DFT results

Si2Sb2Te [P2/c] | r²SCAN+rVV10 | cell volume per atom 27.4 Å^3/atom
lithium nitride (Li5N) [C2/c] | r²SCAN | cell volume per atom 13.6 Å^3/atom
SrFe4Si2P2 [P4/nmm] | r²SCAN | cell volume per atom 14.2 Å^3/atom
intermetallic Ir2MnGa [R-3m] | r²SCAN | cell volume per atom 14.1 Å^3/atom
Sc2GeS5 [Cmmm] | r²SCAN+rVV10 | cell volume per atom 21.7 Å^3/atom
magnesium tin selenide (MgSnSe) [Cm] | r²SCAN+rVV10 | cell volume per atom 28.9 Å^3/atom
magnesium gallium technetium oxide (Mg2Ga2Tc2O9) [P-3c1] | r²SCAN | cell volume per atom 10.3 Å^3/atom
sodium lithium calcium arsenide (Na7LiCa8As8) [F-43m] | HSE06 | cell volume per atom 27.3 Å^3/atom
cobalt zinc carbide (Co3Zn3C) [Fd-3m] | PBEsol | cell volume per atom 10.4 Å^3/atom
SrMn2Co2Al2Ge2 [P4mm] | r²SCAN | cell volume per atom 16.1 Å^3/atom
bismuth rhodium ruthenium oxide (BiRhRuO6) [P312] | r²SCAN+rVV10 | cell volume per atom 12.3 Å^3/atom
strontium manganese tungsten oxide (SrMnWO6) [P21/c] | r²SCAN+U | cell volume per atom 12.5 Å^3/atom
copper gallium antimonide (Cu3Ga2Sb3) [P4/mmm] | r²SCAN+rVV10 | cell volume per atom 19.1 Å^3/atom
niobium manganese carbide (Nb3MnC) [Cmcm] | r²SCAN | cell volume per atom 14.7 Å^3/atom
niobium silicide (Nb8Si) [Immm] | r²SCAN | cell volume per atom 17.6 Å^3/atom
intermetallic Mg3Ru2In5 [I4132] | r²SCAN | cell volume per atom 23.6 Å^3/atom
tin iridium oxide (SnIr2O7) [P21/c] | HSE06+D3 | cell volume per atom 11.3 Å^3/atom
In3Ge3Te5 [P1] | r²SCAN+rVV10 | cell volume per atom 32.5 Å^3/atom
lanthanum scandium oxide (LaSc3O6) [Pbcm], no spin | r²SCAN+rVV10 | cell volume per atom 12.6 Å^3/atom
SrSnO [P4/nmm] | r²SCAN | cell volume per atom 27.4 Å^3/atom
Gd3In5O12 [P31m] | r²SCAN | cell volume per atom 14.1 Å^3/atom
NaSr6BiPo6Te2 [Fm-3m] | r²SCAN+rVV10 | cell volume per atom 38.0 Å^3/atom
indium gallium oxide (InGaO2) [I4mm] | r²SCAN | cell volume per atom 15.7 Å^3/atom
strontium magnesium oxide (Sr2Mg3O5) [C2/m] | r²SCAN | cell volume per atom 12.6 Å^3/atom